DFT results

When K₃UCl₇ in Cm, #8 is calculated with hybrid DFT (HSE06), the calculated least direct gap is 3.23 eV.
When C₁₁H₁₅N₅OS₂ in P1̄, #2 is calculated with r2SCAN+rVV10, the calculated least direct gap is 3.64 eV.